Task: estimate the AM05 result for TaMnNiRh (space group I-4m2) (+1.5% uniaxial strain along [001]).
Answer: density of states within about 0.4 eV of the Fermi level 0.856 states/eV per atom and largest spin moment on one atom 2.309 μB

Q: What does DFT-r2SCAN give for Ba2SrAl2SnO9 (space group P-3m1, no. 164) (biaxially strained by +1.5% in the (0001) plane) (remark: doubtful: the average over energy may be far from the value at the Fermi level itself, and can even change the other way)?
A: The density of states within about 0.4 eV of the Fermi level is 0.689 states/eV per atom.

Task: estimate the DFT-HSE06 result for Cu3Ag6In2 (space group C2/m, no. 12).
Answer: density of states within about 0.4 eV of the Fermi level 0.246 states/eV per atom

Task: estimate the DFT-r2SCAN result for Y4AuAsSe2 (space group Imma, no. 74).
Answer: density of states within about 0.4 eV of the Fermi level 0.706 states/eV per atom and energy relative to the P2/m order 27.49 meV/atom

Q: What does vdW-DF-C09 give for Ni3PtAg5 (space group Imm2) (spins ferromagnetic)?
A: The density of states within about 0.4 eV of the Fermi level is 1.020 states/eV per atom, the spin polarisation near the Fermi level is -31.63 % and the largest spin moment on one atom is 0.375 μB.

Task: estimate the DFT-HSE06 result for RuPd3Ir2Si3 (space group Amm2, no. 38).
Answer: density of states within about 0.4 eV of the Fermi level 0.426 states/eV per atom

Q: What does HSE12s give for Ir7Ni5 (space group Pmm2, no. 25) (lattice fixed to that of Co7Ni5)?
A: The density of states within about 0.4 eV of the Fermi level is 0.694 states/eV per atom.

Task: estimate the DFT-PBEsol result for SrCaPdNiAs4 (space group P1, no. 1) (+0.5% strain applied along the [100] axis).
Answer: density of states within about 0.4 eV of the Fermi level 0.373 states/eV per atom, energy relative to the unstrained cell 0.089 meV/atom and uniaxial stress, positive in tension 0.344 GPa

Q: What does r2SCAN+D3(BJ)-ATM give for C10H8Cl2AgI2N2 (space group P-1, no. 2) (biaxially strained by -2.4% in the (001) plane)?
A: The density of states within about 0.4 eV of the Fermi level is 0.109 states/eV per atom, the energy relative to the unstrained cell is 1.256 meV/atom and the mean in-plane stress, positive in tension is -0.664 GPa.

Q: What does SOGGA11 give for Zr4NiPd3P4 (space group Fmm2, no. 42)?
A: The density of states within about 0.4 eV of the Fermi level is 0.542 states/eV per atom.

Task: estimate the MS0 result for GdSn3 (space group P4/mmm, no. 123) (-1% strain applied along the [110] axis).
Answer: density of states within about 0.4 eV of the Fermi level 0.503 states/eV per atom and largest spin moment on one atom 6.920 μB

Q: What does rVV10 give for NbS2 (space group P6_3/mmc, no. 194) (uniaxial ε_[11-20] = -3%, ε_⊥ = 0)?
A: The density of states within about 0.4 eV of the Fermi level is 0.589 states/eV per atom, the energy relative to the unstrained cell is 9.418 meV/atom and the uniaxial stress, positive in tension is -5.420 GPa.

Task: estimate the DFT-r2SCAN result for C10H12Cl2AgN4O2 (space group P-1) (remark: doubtful: a missing or small moment may come from starting with too little spin, or none).
Answer: density of states within about 0.4 eV of the Fermi level 0.088 states/eV per atom

Q: What does vdW-DF-C09 give for Y6CAs2S3 (space group C2/m)?
A: The density of states within about 0.4 eV of the Fermi level is 0.264 states/eV per atom.

Task: estimate the DFT-r2SCAN result for ScCu4P2 (space group P4_2/mnm, no. 136).
Answer: density of states within about 0.4 eV of the Fermi level 0.267 states/eV per atom

Task: estimate the DFT-PBEsol result for SnSi6CGe6 (space group R3m, no. 160).
Answer: density of states within about 0.4 eV of the Fermi level 0.112 states/eV per atom

Task: estimate the DFT-PBEsol result for CoNiIn12 (space group I4/mmm, no. 139) (biaxially strained by -0.75% in the (110) plane).
Answer: density of states within about 0.4 eV of the Fermi level 0.539 states/eV per atom and mean in-plane stress, positive in tension -0.713 GPa

Task: estimate the HISS result for ordered Hf0.25Zr0.25Ti1.5Ge (space group Amm2, no. 38).
Answer: density of states within about 0.4 eV of the Fermi level 0.745 states/eV per atom

Task: estimate the DFT (LDA) result for HfSnSe2Te2 (space group Pm, no. 6) (biaxially strained by -3% in the (001) plane).
Answer: density of states within about 0.4 eV of the Fermi level 0.305 states/eV per atom

Q: What does rev-vdW-DF2 give for Sb2CrO2S3 (space group I4/mmm, no. 139) (ferromagnetic order)?
A: The density of states within about 0.4 eV of the Fermi level is 0.469 states/eV per atom, the spin polarisation near the Fermi level is 30.48 % and the largest spin moment on one atom is 2.792 μB.

Task: estimate the DFT-PBEsol result for Au2ZnIn3 (space group Pn-3m, no. 224).
Answer: density of states within about 0.4 eV of the Fermi level 0.345 states/eV per atom

Task: estimate the DFT-r2SCAN result for La4In5S13 (space group Pbam, no. 55).
Answer: density of states within about 0.4 eV of the Fermi level 0.148 states/eV per atom, shear modulus (Hill average) 23.98 GPa, Young's modulus (Hill average) 64.47 GPa, Poisson's ratio (Hill average) 0.344, longitudinal speed of sound in a polycrystal 4.533 km/s and transverse speed of sound in a polycrystal 2.210 km/s

Task: estimate the DFT-PBEsol result for Au2Cu2SnBi (space group Fmm2).
Answer: density of states within about 0.4 eV of the Fermi level 0.336 states/eV per atom

Task: estimate the rev-vdW-DF2 result for Sn5S6Te4 (space group P3m1).
Answer: density of states within about 0.4 eV of the Fermi level 0.415 states/eV per atom